| formula | space group | expt. | theory | result |
|---|---|---|---|---|
| AgReF6 | P42/mcm | - | r2SCAN | theoretical density 5.86 g/cm^3; E_compound − E_competing phases -21 meV/atom; cohesive energy per atom 4.05 eV/atom |
| BiPbO2Cl | Cmcm | density = 8.16 g/cm³ (perite) | r2SCAN | theoretical density 8.13 g/cm^3; E_compound − E_competing phases -63 meV/atom; cohesive energy per atom 3.85 eV/atom |
| AuIrBa3 | P21/m | - | optB86b-vdW | theoretical density 7.66 g/cm^3; E_compound − E_competing phases 35 meV/atom; DOS at EF 0.84 per eV per atom |
| laurionite (lead hydroxide chloride) | - | density = 6.24 g/cm³ (laurionite, artificial crystals) | r2SCAN | theoretical density 6.12 g/cm^3; E_compound − E_competing phases -24 meV/atom; cohesive energy per atom 3.61 eV/atom |
| In5ZnZr6 | Cmmm | - | r2SCAN | theoretical density 7.68 g/cm^3; E_compound − E_competing phases 18 meV/atom; cohesive energy per atom 4.36 eV/atom; DOS at EF 0.66 per eV per atom |
| beryllia | F-43m | BeO (P63mc): cohesive energy = 282.8 kcal/mol; BeO (hexagonal, P63mc): density = 3008 kg/m³, or 3.008 g/cm³ | r2SCAN | theoretical density 3.02 g/cm^3; E_compound − E_competing phases 7 meV/atom; cohesive energy per atom 6.27 eV/atom |
| LiSbTe2 | R-3m | - | r2SCAN+rVV10 | theoretical density 5.68 g/cm^3; E_compound − E_competing phases 24 meV/atom; cohesive energy per atom 2.86 eV/atom |
| Pt3Pa | P63/mmc | - | r2SCAN | theoretical density 18.85 g/cm^3; E_compound − E_competing phases -78 meV/atom; cohesive energy per atom 6.91 eV/atom; DOS at EF 0.43 per eV per atom |
| CuNi9Ta2 | C2/m | - | r2SCAN | theoretical density 11.35 g/cm^3; E_compound − E_competing phases 103 meV/atom; cohesive energy per atom 5.26 eV/atom; DOS at EF 0.88 per eV per atom |
| orthorhombic perovskite VScO3 | - | - | r2SCAN | theoretical density 4.66 g/cm^3; E_compound − E_competing phases 40 meV/atom; cohesive energy per atom 6.66 eV/atom |
| LaTeI | Pmmn | - | r2SCAN | theoretical density 4.79 g/cm^3; E_compound − E_competing phases 37 meV/atom; cohesive energy per atom 4.29 eV/atom |
| TiLaN2 | P4/nmm | - | r2SCAN | theoretical density 6.21 g/cm^3; E_compound − E_competing phases 56 meV/atom; cohesive energy per atom 6.23 eV/atom; DOS at EF 0.33 per eV per atom |
| ordered Cd0.2Zn0.8Se0.8S0.2 | Imm2 | - | r2SCAN | theoretical density 5.17 g/cm^3; E_compound − E_competing phases 13 meV/atom; cohesive energy per atom 2.85 eV/atom |
| Co12YB6 | R-3m | - | r2SCAN | theoretical density 7.71 g/cm^3; E_compound − E_competing phases 24 meV/atom; cohesive energy per atom 5.40 eV/atom; DOS at EF 0.58 per eV per atom |
| Y3BCl3 | I4132 | - | r2SCAN+rVV10 | theoretical density 4.03 g/cm^3; E_compound − E_competing phases -56 meV/atom; cohesive energy per atom 5.14 eV/atom; DOS at EF 0.30 per eV per atom |
| InCd3Ba2 | Cm | - | r2SCAN+rVV10 | theoretical density 6.40 g/cm^3; E_compound − E_competing phases 3 meV/atom; cohesive energy per atom 2.29 eV/atom; DOS at EF 0.63 per eV per atom |
| A15 OsMo3 | Pm-3n | density = 13.1 g/cm³ (approximate) | r2SCAN | theoretical density 12.94 g/cm^3; E_compound − E_competing phases 26 meV/atom; cohesive energy per atom 6.24 eV/atom; DOS at EF 0.91 per eV per atom |
| ramsdellite-type titania | - | density = 3.87 g/cm³ (TiO2-R (ramsdellite)); TiO2 (rutile, P42/mnm): cohesive energy = 6.6 eV per atom | r2SCAN+rVV10 | theoretical density 3.98 g/cm^3; E_compound − E_competing phases 63 meV/atom; cohesive energy per atom 6.86 eV/atom |
| ordered Hf0.5Zr0.5C | R-3m | - | r2SCAN | theoretical density 9.54 g/cm^3; E_compound − E_competing phases 2 meV/atom; cohesive energy per atom 7.86 eV/atom; DOS at EF 0.12 per eV per atom |
| Gd3Si2O8Br | Ima2 | - | r2SCAN | theoretical density 6.16 g/cm^3; E_compound − E_competing phases 0 meV/atom; cohesive energy per atom 6.63 eV/atom |
| HfSc5C4 | C2/m | - | r2SCAN | theoretical density 4.82 g/cm^3; E_compound − E_competing phases 21 meV/atom; cohesive energy per atom 6.38 eV/atom; DOS at EF 0.19 per eV per atom |
| Zn2CdTe3 | Cc | - | r2SCAN+rVV10 | theoretical density 5.75 g/cm^3; E_compound − E_competing phases 5 meV/atom; cohesive energy per atom 2.56 eV/atom |
| Cu2VO7As | Cm | - | r2SCAN+U | theoretical density 4.44 g/cm^3; E_compound − E_competing phases 9 meV/atom |
| GaScO3 | R-3 | - | r2SCAN | theoretical density 5.08 g/cm^3; E_compound − E_competing phases 56 meV/atom; cohesive energy per atom 5.99 eV/atom |
| Ho2GeCl2 | P-3m1 | - | HSE06 | theoretical density 5.50 g/cm^3; E_compound − E_competing phases -10 meV/atom |
| MgGeTeO6 | P-31c | - | r2SCAN | theoretical density 5.47 g/cm^3; E_compound − E_competing phases -3 meV/atom; cohesive energy per atom 4.56 eV/atom |
| RuAs12O20 | I23 | - | r2SCAN | theoretical density 5.21 g/cm^3; E_compound − E_competing phases 241 meV/atom; cohesive energy per atom 3.97 eV/atom |
| AlZnTb | P63/mmc | - | r2SCAN | theoretical density 6.71 g/cm^3; E_compound − E_competing phases 10 meV/atom; DOS at EF 0.60 per eV per atom |
| wurtzite magnesium sulphide | - | MgS (Fm-3m): density = 2.7 g/cm³, cohesive energy = 185 kcal/mol (298 K) | r2SCAN | theoretical density 2.07 g/cm^3; E_compound − E_competing phases 20 meV/atom; cohesive energy per atom 3.98 eV/atom |
| Ba2N | R-3m | - | r2SCAN+rVV10 | theoretical density 4.61 g/cm^3; E_compound − E_competing phases -22 meV/atom; cohesive energy per atom 3.72 eV/atom; DOS at EF 0.62 per eV per atom |
| TlZr3O | Cmcm | - | r2SCAN | theoretical density 8.86 g/cm^3; E_compound − E_competing phases 43 meV/atom; cohesive energy per atom 5.63 eV/atom; DOS at EF 0.53 per eV per atom |
| Nd3AsSe2 | Immm | - | r2SCAN+rVV10 | theoretical density 6.92 g/cm^3; E_compound − E_competing phases -3 meV/atom; DOS at EF 0.38 per eV per atom |